DFT results

| crystal | case | method | remark | result |
|---|---|---|---|---|
| all-amorphous Al₂O₃-on-SiO₂ stack | O vacancy with added H (charge -1; 1.4 Å into the amorphous Al2O3 from the interface; nearest its centre are H at 0.0 Å, Al at 1.7 Å and Al at 1.7 Å) in a stack | PBEsol on HSE06 geometries | atoms' shifts narrowly missed their lab check; one small model of the interface; includes a wider rearrangement of the stack | initial-state Al 2p BE with the defect minus that without it, for one atom 2.6 Å from the defect center -0.70 eV; initial-state O 1s BE with the defect minus that without it, for one atom 2.6 Å from the defect center -0.07 eV; initial-state Al 2p BE with the defect minus that without it, for one atom 2.7 Å from the defect center -0.67 eV; initial-state O 1s BE with the defect minus that without it, for one atom 2.7 Å from the defect center -0.13 eV; initial-state O 1s BE with the defect minus that without it, for one atom 2.9 Å from the defect center -0.54 eV; initial-state Al 2p BE with the defect minus that without it, for one atom 2.9 Å from the defect center -0.09 eV |
| Al₂O₃ on the cation-terminated In₀.₅Ga₀.₅As(001) surface | O vacancy (charge +2; 1.7 Å into the amorphous Al2O3 from the interface; nearest its centre are O at 1.7 Å, Al at 1.8 Å and Al at 2.0 Å) in a stack | PBEsol on HSE06 geometries | atoms' shifts narrowly missed their lab check; one small model of the interface; the alloy is an ordered stand-in | initial-state Al 2p BE with the defect minus that without it, for one atom 2.3 Å from the defect center 0.55 eV; initial-state O 1s BE with the defect minus that without it, for one atom 2.6 Å from the defect center 0.81 eV; initial-state Ga 2p BE with the defect minus that without it, for one atom 2.8 Å from the defect center 0.10 eV; initial-state contribution to the defect-induced O 1s binding-energy shift ΔE_B of an individual atom 2.8 Å from the defect center (algebraically lower of 2 distinct shifts at that distance) 0.82 eV; defect-induced O 1s XPS binding energy shift in the initial-state approximation for the one atom of the higher-valued of 2 types located 2.8 Å from the center of the defect 1.09 eV; initial-state Al 2p BE with the defect minus that without it, for one atom 3.2 Å from the defect center 1.47 eV |